With ωB97X-D3(BJ), we obtain for the gas-phase oxidative addition MoCp(CO)(NO) + SiH4 → MoH(SiH3)Cp(CO)(NO) a Si-H distance (reacting bond in the second reactant) of 1.48 Å, a Si-H Mayer bond order (reacting bond in the second reactant) of 0.96 and a Hirshfeld charge on the Si in the second reactant of 0.29 e.
With PBEsol on r²SCAN+rVV10 geometries, we obtain for a free-standing (010) film of 6 cation layers cut from monoclinic (P21/c) Hf0.5Zr0.5O2 (Hf and Zr in alternate planes, at +1.5% biaxial strain, bare) (remark: not checked against measurements) a surface energy (mean of both faces, relative to the equally strained crystal) of 1.47 J/m2, an energy relative to the bulk monoclinic (P21/c) phase without strain of 430.4 meV per cation, an energy of the equally strained crystal that it was cut from relative to the bulk monoclinic (P21/c) phase without strain of 11.8 meV per cation and a magnitude of the difference between its faces' vacuum levels of 0.01 eV.
Calculations on the reaction Zr(CH2)* → Zr* + CH2* on Si-terminated ZrSi2(021) (axes c < a < b) with optB88-vdW//rev-vdW-DF2 (remark: the same calculation in rev-vdW-DF2 missed its lab check) yield an activation barrier from the adsorbed reactant of 0.79 eV.
Calculations on the gas-phase reaction CH3C(CH2)NC(CH3)NCCH2 → CH3C(CH2)NCCH2 + CH2CNH with CCSD(T)//PBE0-D3(BJ) (remark: not checked against measurements) yield a reaction enthalpy at 298 K of 123.9 kJ/mol.